{"compound": "CdTe", "space_group": "P3m1", "system": "neutral Te vacancy, 36-atom cell, Cd-rich", "method": "DFT (PBEsol)", "formation energy [eV]": 1.76}
{"compound": "NbSe2", "system": "neutral selenium-on-niobium antisite defect in a sheet, 36-atom cell, Se-rich", "method": "PET-OMat-S (machine-learned potential)", "formation energy [eV]": 0.93}
{"compound": "orthorhombic Zr4CN3", "space_group": "Pmmm", "system": "neutral native nitrogen interstitial, 32-atom cell, from the pure elements", "method": "DFT-LDA", "remark": "doubtful: it includes the strain energy of another functional's geometry", "formation energy [eV]": 1.35}
{"compound": "trigonal Sn3SSe5", "space_group": "P31m", "system": "neutral tin-site vacancy, 27-atom cell, from the pure elements", "method": "DFT-LDA", "remark": "doubtful: the cell, or its vacuum, may be too small for this result", "formation energy [eV]": 2.72}
{"compound": "hR6-CaSi2", "system": "neutral silicon-site vacancy (site 1 of 2), 24-atom cell, Ca-rich", "method": "DFT-LDA", "remark": "doubtful: it includes the strain energy of another functional's geometry", "formation energy [eV]": 0.56}
{"compound": "rhombohedral GaAl3AsSb3", "space_group": "R3m", "system": "neutral antimony-site vacancy (next to 1 Al and 3 Ga), 32-atom cell, from the pure elements", "method": "r2SCAN meta-GGA", "formation energy [eV]": 3.21}
{"compound": "PbFCl-type ZrOS", "system": "neutral hydrogen in an interstitial position, 48-atom cell, from the pure elements", "method": "DFT (PBEsol)", "remark": "doubtful: it includes the strain energy of another functional's geometry", "formation energy [eV]": 1.72}
{"compound": "Ba2N", "space_group": "R-3m", "system": "neutral N vacancy, 36-atom cell, Ba-rich", "method": "DFT (PBE)", "remark": "doubtful: it includes the strain energy of another functional's geometry", "formation energy [eV]": 0.76}
{"compound": "trigonal Mo2S3Te", "space_group": "P3m1", "system": "neutral sulfur-site vacancy (site 3 of 3), 24-atom cell, from the pure elements", "method": "MACE-MPA-0 (machine-learned potential)", "remark": "doubtful: it includes the strain energy of another functional's geometry", "formation energy [eV]": 2.65}
{"compound": "rock salt CaTe", "system": "neutral calcium-site vacancy, 32-atom cell, Te-rich", "method": "PW91", "formation energy [eV]": 1.96}
{"compound": "monoclinic Sc5Al2N7", "space_group": "C2/m", "system": "neutral aluminum-on-scandium antisite defect (site 3 of 3), 42-atom cell, from the pure elements", "method": "SCAN", "remark": "doubtful: it includes the strain energy of another functional's geometry", "formation energy [eV]": 1.81}
{"compound": "Se", "space_group": "P3121", "system": "neutral Se interstitial, 27-atom cell, from the pure elements", "method": "MACE-MPA-0+D3(BJ) (machine-learned potential)", "remark": "doubtful: it relaxed to a cell whose proportions differ from the given one's by over 8%", "formation energy [eV]": 0.45}
{"compound": "tetragonal TiAgAl2", "space_group": "P4/mmm", "system": "neutral silver-site vacancy, 32-atom cell, from the pure elements", "method": "PET-OMat-S (machine-learned potential)", "formation energy [eV]": 0.51}
{"compound": "orthorhombic TiNbAl6", "space_group": "Cmmm", "system": "neutral aluminum-on-titanium antisite defect, 32-atom cell, from the pure elements", "method": "PET-OMAD-S (machine-learned potential)", "formation energy [eV]": 2.32}
{"compound": "L21 MnNi2In", "system": "neutral nickel-site vacancy, 32-atom cell, from the pure elements", "method": "DFT (PBE)", "formation energy [eV]": 0.45}
{"compound": "hexagonal Mg17La2", "space_group": "P63/mmc", "system": "neutral lanthanum-site vacancy (18-fold site), 38-atom cell, La-rich", "method": "PW91", "remark": "doubtful: it includes the strain energy of another functional's geometry", "formation energy [eV]": 2.55}
{"compound": "hexagonal InAlS3", "space_group": "P63/mmc", "system": "neutral native indium interstitial, 30-atom cell, from the pure elements", "method": "DFT (PBE)", "remark": "doubtful: it includes the strain energy of another functional's geometry", "formation energy [eV]": 3.21}
{"compound": "tetragonal PdNiGe", "space_group": "P4/nmm", "system": "neutral germanium-site vacancy, 24-atom cell, from the pure elements", "method": "PW91", "remark": "doubtful: it includes the strain energy of another functional's geometry", "formation energy [eV]": 1.87}
{"compound": "SiC", "space_group": "Amm2", "system": "neutral Si vacancy (next to 3 C), under +3% of biaxial strain in the (001) plane (on the ordered crystal's own axes), 32-atom cell, Si-rich", "method": "DFT (PBE)", "remark": "doubtful: it includes the strain energy of another functional's geometry", "formation energy [eV]": 4.42}
{"compound": "trigonal WVS2Se2", "space_group": "P3m1", "system": "neutral selenium-site vacancy (next to 3 W), 24-atom cell, from the pure elements", "method": "PBE+D3(BJ)", "formation energy [eV]": 2.92}
{"compound": "triclinic GaAlS3", "space_group": "P-1", "system": "neutral lithium in an interstitial position, 30-atom cell, from the pure elements", "method": "DFT (PBEsol)", "formation energy [eV]": -1.04}
{"compound": "orthorhombic NbWTi2O8", "space_group": "Cmmm", "system": "neutral oxygen-site vacancy (next to 2 Ti and 1 W), 24-atom cell, from the pure elements", "method": "DFT (PBE)", "remark": "doubtful: it includes the strain energy of another functional's geometry", "formation energy [eV]": 5.65}
{"compound": "tetragonal Mg2CdZnO4", "space_group": "P4mm", "system": "neutral magnesium-on-cadmium antisite defect, 32-atom cell, from the pure elements", "method": "DFT (PBE)", "formation energy [eV]": -3.85}
{"compound": "tetragonal YMo4N5", "space_group": "P4/mmm", "system": "neutral nitrogen-site vacancy (4-fold site), 30-atom cell, from the pure elements", "method": "DFT (PBE)", "remark": "doubtful: it includes the strain energy of another functional's geometry", "formation energy [eV]": 2.26}
{"compound": "tetragonal HfZr3O8", "space_group": "I-42m", "system": "neutral native oxygen interstitial, 24-atom cell, from the pure elements", "method": "MACE-MPA-0 (machine-learned potential)", "formation energy [eV]": 1.96}
{"compound": "hexagonal NbMoS2Se2", "space_group": "P-6m2", "system": "neutral niobium-on-molybdenum antisite defect, 24-atom cell, from the pure elements", "method": "PBE+D2", "remark": "doubtful: it includes the strain energy of another functional's geometry", "formation energy [eV]": -0.30}
{"compound": "monoclinic Hf2ZrTiN4", "space_group": "P2/m", "system": "neutral titanium-site vacancy, 32-atom cell, from the pure elements", "method": "DFT (PBEsol)", "formation energy [eV]": 2.66}
{"compound": "orthorhombic GeSi3O8", "space_group": "Cmmm", "system": "neutral silicon-site vacancy (site 1 of 2), 24-atom cell, from the pure elements", "method": "DFT (PBE)", "formation energy [eV]": 13.44}
{"compound": "monoclinic ZrTiSn2S8", "space_group": "C2/m", "system": "neutral tin-site vacancy, 24-atom cell, from the pure elements", "method": "DFT-LDA", "remark": "doubtful: it includes the strain energy of another functional's geometry", "formation energy [eV]": 2.44}
{"compound": "rhombohedral Mg2GeSiO6", "space_group": "R3", "system": "neutral germanium-on-silicon antisite defect, 40-atom cell, from the pure elements", "method": "MACE-MPA-0+D3(BJ) (machine-learned potential)", "formation energy [eV]": 3.02}
{"compound": "trigonal Hf3SSe5", "space_group": "P3m1", "system": "neutral hafnium-site vacancy (site 3 of 3), 63-atom cell, from the pure elements", "method": "DFT-LDA", "remark": "doubtful: it includes the strain energy of another functional's geometry", "formation energy [eV]": 6.99}
{"compound": "PbGe11", "space_group": "P3m1", "system": "neutral Ge vacancy (site 3 of 11), 48-atom cell, Ge-rich", "method": "DFT (PBE)", "remark": "doubtful: it includes the strain energy of another functional's geometry", "formation energy [eV]": -0.78}